Simulation summary

At the r2SCAN+U level, CoSc2IrO8 in Cmmm (at 600 K) shows a frequency below which heat is carried (50%) of 81 cm-1 and a frequency below which heat is carried (90%) of 270 cm-1.
According to r²SCAN, powellite (calcium molybdenum oxide) (at 300 kelvin) has a frequency below which heat is carried (50%) of 70 cm-1 and a frequency below which heat is carried (90%) of 285 cm-1.